Computed values

a-Ga2O3, reaction Ga-O + HCl → Ga-Cl + H-O of one molecule with one Ga-O bond, at one 1.79 Å bond picked for a low transition state and for a low product, with the attacked Ga bonded to 4 O, and the leaving O to 2 Ga at an angle of 103° to the bond, in the product / r²SCAN+rVV10 (remark: a learned potential made the glass; other bonds change too; the molecule falls apart with no barrier; the attacked bond doesn't fully break) / d(Ga–O) between the attacked and leaving atoms 2.05 Å / distance between the attacked Ga and the Cl of the molecule 2.29 Å / Cl(molecule)–H(transferred) distance 3.81 Å / r(leaving O···transferred H) 0.98 Å